First-principles data

r2SCAN+U predicts that K2Mn(SO4)F3 [P21/c] has a S-site V_zz of 3.51 ×10²¹ V/m², an electric field gradient asymmetry η at the sulfur nucleus of 0.76, an unsigned quadrupole coupling constant (QCC) of S of 5.88 MHz and a highest pure quadrupole resonance frequency of sulfur of 3.21 MHz.
r2SCAN predicts that Ca2Ag2Al [Immm] has a Ca-site V_zz of -0.89 ×10²¹ V/m², an electric field gradient asymmetry η at the calcium nucleus of 0.92, an unsigned quadrupole coupling constant (QCC) of Ca of 0.881 MHz, a highest pure quadrupole resonance frequency of calcium of 0.172 MHz, an Ag-site V_zz of 12.7 ×10²¹ V/m² and an electric field gradient asymmetry η at the silver nucleus of 0.23.
r2SCAN predicts that Ge2IrRuY2 [Pmc2_1] has a Ru-site V_zz of 6.27 ×10²¹ V/m², an electric field gradient asymmetry η at the ruthenium nucleus of 0.57, an unsigned quadrupole coupling constant (QCC) of Ru of 69.8 MHz and a highest pure quadrupole resonance frequency of ruthenium of 19.8 MHz.
r2SCAN predicts that Co2Ge4Y3 [C2/m] has a Co-site V_zz of 4.80 ×10²¹ V/m², an electric field gradient asymmetry η at the cobalt nucleus of 0.89, an unsigned quadrupole coupling constant (QCC) of Co of 48.7 MHz and a highest pure quadrupole resonance frequency of cobalt of 9.54 MHz.
r2SCAN gives AlGa4Ir5 [P4/mmm] an Al-site V_zz of 0.12 ×10²¹ V/m², an electric field gradient asymmetry η at the aluminum nucleus of 0.00, an unsigned quadrupole coupling constant (QCC) of Al of 0.432 MHz and a highest pure quadrupole resonance frequency of aluminum of 0.130 MHz.
r2SCAN predicts that O6Pb2SbTl [C2/c] has a Tl-site V_zz of 10.8 ×10²¹ V/m², an electric field gradient asymmetry η at the thallium nucleus of 0.59, a Pb-site V_zz of -14.4 ×10²¹ V/m², an electric field gradient asymmetry η at the lead nucleus of 0.38, a Sb-site V_zz of -6.05 ×10²¹ V/m² and an electric field gradient asymmetry η at the antimony nucleus of 0.80.
r2SCAN gives Ag2Al5La [Immm] a La-site V_zz of 6.78 ×10²¹ V/m², an electric field gradient asymmetry η at the lanthanum nucleus of 0.74, an unsigned quadrupole coupling constant (QCC) of La of 33.8 MHz, a highest pure quadrupole resonance frequency of lanthanum of 6.81 MHz, an Ag-site V_zz of -1.09 ×10²¹ V/m² and an electric field gradient asymmetry η at the silver nucleus of 0.82.
r2SCAN predicts that Ca8In2Pt [C2/m] has an In-site V_zz of -8.72 ×10²¹ V/m², an electric field gradient asymmetry η at the indium nucleus of 0.41, an unsigned quadrupole coupling constant (QCC) of In of 163 MHz and a highest pure quadrupole resonance frequency of indium of 26.7 MHz.
r2SCAN predicts that BaNbVO6 [P3] has a Ba-site V_zz of -7.25 ×10²¹ V/m², an electric field gradient asymmetry η at the barium nucleus of 0.00, an unsigned quadrupole coupling constant (QCC) of Ba of 41.4 MHz, a highest pure quadrupole resonance frequency of barium of 20.7 MHz, a Nb-site V_zz of 5.59 ×10²¹ V/m² and an electric field gradient asymmetry η at the niobium nucleus of 0.00.
r2SCAN gives RuV4W3 [Pmmm] a Ru-site V_zz of 6.55 ×10²¹ V/m², an electric field gradient asymmetry η at the ruthenium nucleus of 0.21, an unsigned quadrupole coupling constant (QCC) of Ru of 72.9 MHz and a highest pure quadrupole resonance frequency of ruthenium of 21.7 MHz.
r2SCAN predicts that CuGa4Pd3 [R3] has a Pd-site V_zz of 0.79 ×10²¹ V/m², an electric field gradient asymmetry η at the palladium nucleus of 0.33, an unsigned quadrupole coupling constant (QCC) of Pd of 12.7 MHz, a highest pure quadrupole resonance frequency of palladium of 3.72 MHz, a Cu-site V_zz of 0.44 ×10²¹ V/m² and an electric field gradient asymmetry η at the copper nucleus of 0.00.
r2SCAN gives LaSrZn4 [Pmmm] a Sr-site V_zz of 1.23 ×10²¹ V/m², an electric field gradient asymmetry η at the strontium nucleus of 0.37, an unsigned quadrupole coupling constant (QCC) of Sr of 9.06 MHz, a highest pure quadrupole resonance frequency of strontium of 1.49 MHz, a La-site V_zz of -8.89 ×10²¹ V/m² and an electric field gradient asymmetry η at the lanthanum nucleus of 0.23.
r2SCAN gives AsCdLaO [P4/nmm] an As-site V_zz of 5.35 ×10²¹ V/m², an electric field gradient asymmetry η at the arsenic nucleus of 0.00, an unsigned quadrupole coupling constant (QCC) of As of 40.2 MHz, a highest pure quadrupole resonance frequency of arsenic of 20.1 MHz, an O-site V_zz of -0.091 ×10²¹ V/m² and an electric field gradient asymmetry η at the oxygen nucleus of 0.00.
r2SCAN+U predicts that NiO6PbSi2 [C2/c] has a Si-site V_zz of -3.87 ×10²¹ V/m² and an electric field gradient asymmetry η at the silicon nucleus of 0.36.
r2SCAN+rVV10 predicts that IrRbTe2 [R-3m] has a Rb-site V_zz of -4.29 ×10²¹ V/m², an electric field gradient asymmetry η at the rubidium nucleus of 0.00, an unsigned quadrupole coupling constant (QCC) of Rb of 13.9 MHz, a highest pure quadrupole resonance frequency of rubidium of 6.93 MHz, a Te-site V_zz of -14.3 ×10²¹ V/m² and an electric field gradient asymmetry η at the tellurium nucleus of 0.00.
r2SCAN gives Co4InTi5 [P4/mmm] an In-site V_zz of -7.53 ×10²¹ V/m², an electric field gradient asymmetry η at the indium nucleus of 0.00, an unsigned quadrupole coupling constant (QCC) of In of 140 MHz and a highest pure quadrupole resonance frequency of indium of 23.4 MHz.
r2SCAN predicts that Fe5Sc [F-43m] has a Sc-site V_zz of 0.00 ×10²¹ V/m².
r2SCAN predicts that BeF6HoK [P2_1/m] has a K-site V_zz of 0.72 ×10²¹ V/m², an electric field gradient asymmetry η at the potassium nucleus of 0.78, an unsigned quadrupole coupling constant (QCC) of K of 1.05 MHz, a highest pure quadrupole resonance frequency of potassium of 0.577 MHz, a Be-site V_zz of -0.087 ×10²¹ V/m² and an electric field gradient asymmetry η at the beryllium nucleus of 0.76.
r2SCAN predicts that As3Be4Fr [P4/mmm] has a Fr-site V_zz of -23.2 ×10²¹ V/m², an electric field gradient asymmetry η at the francium nucleus of 0.00, a Be-site V_zz of -0.43 ×10²¹ V/m², an electric field gradient asymmetry η at the beryllium nucleus of 0.55, an unsigned quadrupole coupling constant (QCC) of Be of 0.549 MHz and a highest pure quadrupole resonance frequency of beryllium of 0.288 MHz.
r2SCAN predicts that Ti2Ni-type Mg2Pd has a Pd-site V_zz of -5.72 ×10²¹ V/m², an electric field gradient asymmetry η at the palladium nucleus of 0.00, an unsigned quadrupole coupling constant (QCC) of Pd of 91.3 MHz and a highest pure quadrupole resonance frequency of palladium of 27.4 MHz.
r2SCAN predicts that AlNiSi [Pnma] has a Ni-site V_zz of -0.71 ×10²¹ V/m², an electric field gradient asymmetry η at the nickel nucleus of 0.96, an unsigned quadrupole coupling constant (QCC) of Ni of 2.77 MHz, a highest pure quadrupole resonance frequency of nickel of 1.58 MHz, an Al-site V_zz of -0.51 ×10²¹ V/m² and an electric field gradient asymmetry η at the aluminum nucleus of 0.95.
r2SCAN predicts that AgBiLa2S5 [Pnma] has an Ag-site V_zz of 9.74 ×10²¹ V/m², an electric field gradient asymmetry η at the silver nucleus of 0.96, a Bi-site V_zz of -1.04 ×10²¹ V/m², an electric field gradient asymmetry η at the bismuth nucleus of 0.23, an unsigned quadrupole coupling constant (QCC) of Bi of 10.7 MHz and a highest pure quadrupole resonance frequency of bismuth of 1.77 MHz.
r2SCAN predicts that KRh(SO4)2 [C2/m] has a K-site V_zz of -2.32 ×10²¹ V/m², an electric field gradient asymmetry η at the potassium nucleus of 0.23, an unsigned quadrupole coupling constant (QCC) of K of 3.39 MHz, a highest pure quadrupole resonance frequency of potassium of 1.71 MHz, a Rh-site V_zz of 1.80 ×10²¹ V/m² and an electric field gradient asymmetry η at the rhodium nucleus of 0.41.
r2SCAN gives Ag2La3Sn4 [C2/m] an Ag-site V_zz of 10.3 ×10²¹ V/m² and an electric field gradient asymmetry η at the silver nucleus of 0.20.